First-principles data

We ran GGA-PBEsol on interstitial O in an Mo(110)-electroded amorphous SiO$_2$ stack with an areal O excess of 1.8 nm⁻² (in the electrode, 3.3 Å from interface 1, 8.9×10¹³ cm⁻²) (remark: one site in one model; includes a wider rearrangement of the stack; not checked against measurements) and found that its formation energy at the Fermi energy of the electrode, using the O$_2$ molecule as the chemical potential reference is -0.93 eV. We ran LAK on Si_Hf in an MIM capacitor (monoclinic HfO$_2$(010) dielectric, Mo(110) electrodes, 5.6 extra O/nm²) (interface 1, m-HfO$_2$ side, 3.1 Å from the electrode's surface plane, site bonded to 7 O, 9.4×10¹³ /cm²) (remark: one site in one model; includes another atom's leaving its site; not checked against measurements) and found that its E^f (electrode Fermi level, μ_Si from Si, μ_Hf from hcp Hf) is 3.53 eV. When one F atom replacing O in the W(001)/o-Hf$_{0.5}$Zr$_{0.5}$O$_2$/W(001) structure (site coordinated to 1 W and 2 Zr, 2.2 Å from the electrode's surface plane at interface 2, 7.5×10¹³ cm⁻²) is calculated with LAK (remark: one site in one model; includes a wider rearrangement of the stack; not checked against measurements), the formation energy at the metal gate Fermi level, chemical potentials from F$_2$ and O$_2$ molecules is 0.18 eV. When H_i in an a-HfO$_2$ stack between TiN(001) electrodes with 5.2 O/nm² in excess (interface #1, 2.4 Å from the electrode's outermost atomic layer, 8.6×10¹³/cm²) is calculated with GGA-PBEsol (remark: one site in one model; not checked against measurements), the formation energy at the Fermi energy of the electrode, using the H$_2$ molecule as the chemical potential reference is -0.64 eV. We ran HSE on O-vacancy defect in a sandwich of Pt(111), amorphous HfO$_2$ and Pt(111) (interface #1, 7.5 Å from the electrode's outermost atomic layer, in amorphous HfO$_2$, CN = 4 (Hf), 9.9×10¹³/cm²) (remark: one site in one model; the defect moves or rebonds away from this site; includes another atom's leaving its site; includes a wider rearrangement of the stack; a lone defect's would differ; run without spin; not checked against measurements) and found that its formation energy at the Fermi energy of the electrode, using the O$_2$ molecule as the chemical potential reference is 2.33 eV and its energy to transfer this site's O into an inner interstitial site of the electrode (negative if energetically favourable) is 3.28 eV. We ran LAK on a Mo vacancy in a stack of amorphous Al2O3 between Mo(110) electrodes (in the electrode's outer plane at interface 1, at a site bonded to 3 Al + 10 Mo, 8.9×10¹³ per cm²) (remark: one site in one model; the defect moves or rebonds away from this site; includes a wider rearrangement of the stack; not checked against measurements) and found that its formation energy at the electrode's Fermi level (against bcc Mo) is 0.45 eV. When Nb on Hf's site in a stack of monoclinic HfO2(001) between Ti3AlC(001) electrodes (2.2 Å from the electrode's outer plane at interface 1, at a site bonded to 6 O, 7.5×10¹³ per cm²) is calculated with r²SCAN (remark: one site in one model; far spins add noise; not checked against measurements), the formation energy at the electrode's Fermi level (against bcc Nb and hcp Hf) is 2.55 eV. We ran r²SCAN on O on N's site in a stack of amorphous HfO2 and amorphous SiO2 between TiN(001) electrodes with 1.7 more O per nm² (4.2 Å inside the electrode from interface 1 (with the amorphous HfO2), at a site bonded to 6 Ti, 8.6×10¹³ per cm²) (remark: one site in one model; not checked against measurements) and found that its formation energy at the metal gate Fermi level, chemical potentials from O$_2$ and N$_2$ molecules is -1.64 eV. When H_O in the TaC(001)/m-HfO$_2$(001)/TaC(001) stack (site coordinated to 2 Hf and 1 Ta, 1.9 Å from the electrode's surface plane at interface 1, 7.5×10¹³ cm⁻²) is calculated with HSE (remark: one site in one model; includes another atom's leaving its site; includes a wider rearrangement of the stack; not checked against measurements), the formation energy at the metal gate Fermi level, chemical potentials from H$_2$ and O$_2$ molecules is 3.98 eV. We ran HSE on interstitial O in an W(110)-electroded amorphous HfO$_2$ stack with an areal O excess of 6.2 nm⁻² (in the electrode, 3.4 Å from interface 1, 8.8×10¹³ cm⁻²) (remark: one site in one model; includes a wider rearrangement of the stack; not checked against measurements) and found that its formation energy at the Fermi energy of the electrode, using the O$_2$ molecule as the chemical potential reference is 0.58 eV. When interstitial O in a stack of orthorhombic Hf0.5Zr0.5O2 between TiN(111) electrodes with 5.6 more O per nm² (7.5 Å from the electrode's outer plane at interface 1, in the orthorhombic Hf0.5Zr0.5O2, 6.3×10¹³ per cm²) is calculated with r²SCAN (remark: one site in one model; only one void was searched; not checked against measurements), the formation energy at the Fermi energy of the electrode, using the O$_2$ molecule as the chemical potential reference is -4.36 eV. We ran GGA-PBEsol on a W vacancy in a stack of amorphous Al2O3 between W(110) electrodes with 6.2 more O per nm² (in the electrode's outer plane at interface 1, at a site bonded to 2 O + 6 W, 8.8×10¹³ per cm²) (remark: one site in one model; includes a wider rearrangement of the stack; not checked against measurements) and found that its formation energy at the electrode's Fermi level (against bcc W) is 1.37 eV. When C replacing O in amorphous Al$_2$O$_3$ between ruthenium (0001) electrodes (site coordinated to 2 Al and 1 Ru, 1.3 Å from the electrode's surface plane at interface 1, 10.5×10¹³ cm⁻²) is calculated with r²SCAN (remark: one site in one model; the defect moves or rebonds away from this site; not checked against measurements), the defect formation energy (DFE) at the electrode's E$_F$, w.r.t. C(graphite) and molecular O$_2$ is 3.81 eV. When the C_O substitution in the W(110)/amorphous SiO$_2$/W(110) sandwich containing 1.8 extra O per nm² (site coordinated to 1 Si and 2 W, 1.2 Å from the electrode's surface plane at interface 1, 8.8×10¹³ cm⁻²) is calculated with r²SCAN (remark: one site in one model; not checked against measurements), the defect formation energy (DFE) at the electrode's E$_F$, w.r.t. C(graphite) and molecular O$_2$ is 3.71 eV. When O replacing N in the TiN(001)/m-ZrO$_2$(010)/TiN(001) MIM stack (electrode plane in contact with the oxide, interface 1, first shell of 5 Ti, defect coverage 9.2×10¹³ cm⁻²) is calculated with LAK (remark: one site in one model; not checked against measurements), the formation energy at the metal gate Fermi level, chemical potentials from O$_2$ and N$_2$ molecules is -2.23 eV. We ran r²SCAN on O-vacancy defect in a sandwich of Ru(0001), amorphous HfO$_2$ and Ru(0001) (interface #2, 3.3 Å from the electrode's outermost atomic layer, in amorphous HfO$_2$, CN = 3 (Hf), 10.5×10¹³/cm²) (remark: one site in one model; not checked against measurements) and found that its formation energy at the Fermi energy of the electrode, using the O$_2$ molecule as the chemical potential reference is 4.49 eV, its energy to transfer this site's O into an inner interstitial site of the electrode (negative if energetically favourable) is 5.41 eV and its energy change on moving this site's O atom to the closer interface (negative if energetically favorable) is 1.22 eV.